Task: estimate the DFT-r2SCAN result for ScFe2SiC (space group Cmcm).
Answer: formation energy per atom -0.4 eV atom⁻¹

Task: estimate the DFT-PBEsol result for Nb3Pd2 (space group I4/mmm).
Answer: formation energy per atom -0.3 eV atom⁻¹